DFT results

PET-OMat-S (machine-learned potential) predicts that ordered Al0.5In0.5Sb (P4/mmm, #123) has a mixing enthalpy with respect to Fm-3m InSb and Fm-3m AlSb of 41.26 meV per atom.